Computed values

compound; symmetry; theory; result
YRhAl; Pnma, No. 62; r²SCAN; "ε2 at 0.5 eV excluding the intraband (Drude) term 53; ε2 at 0.75 eV excluding the intraband (Drude) term 41; ε2 at 1 eV excluding the intraband (Drude) term 41; ε2 at 1.25 eV excluding the intraband (Drude) term 32; ε2 at 1.5 eV excluding the intraband (Drude) term 26; ε2 at 2 eV excluding the intraband (Drude) term 14"
Rh4Pb5; Fmmm; r²SCAN; "ε2 at 0.5 eV excluding the intraband (Drude) term 72; ε2 at 0.75 eV excluding the intraband (Drude) term 50; ε2 at 1 eV excluding the intraband (Drude) term 38; ε2 at 1.25 eV excluding the intraband (Drude) term 41; ε2 at 1.5 eV excluding the intraband (Drude) term 36; ε2 at 2 eV excluding the intraband (Drude) term 21"
Cu3Ag; C2/m, No. 12; r²SCAN; "ε2 at 0.5 eV excluding the intraband (Drude) term 12; ε2 at 0.75 eV excluding the intraband (Drude) term 3.3; ε2 at 1 eV excluding the intraband (Drude) term 1.3; ε2 at 1.25 eV excluding the intraband (Drude) term 0.68; ε2 at 1.5 eV excluding the intraband (Drude) term 0.43; ε2 at 2 eV excluding the intraband (Drude) term 5.5"
MoRhPt; Imm2; r²SCAN; "ε2 at 3 eV excluding the intraband (Drude) term 31; ε2 at 5 eV excluding the intraband (Drude) term 7.4"